First-principles data

When Ge5SSe4 [I4/mmm] is calculated with r²SCAN, the density is 5.434 g/cm3, the average nearest-neighbor distance ⟨d_NN⟩ is 2.730 Å, the a-axis lattice constant is 3.947 Å, the lattice parameter c is 27.90 Å and the Ge-site bond length averaged over the 6 nearest neighbours is 2.791 Å.

When CsAuCdSe2 [Cmme] (-0.75% biaxial strain in the (001) plane) is calculated with GGA-PBEsol (remark: without LO-TO splitting), the top zone-centre optical mode is 232 cm^-1.

We ran r²SCAN on SrPdSiGe2 [Fmm2] and found that its mean atomic volume is 19.9 Å³/atom.

We ran rVV10 on 2H-VTe2 [P63/mmc] and found that its frequency of the lowest Γ-point optical mode (negative values denote imaginary frequencies) is 22.75 cm^-1.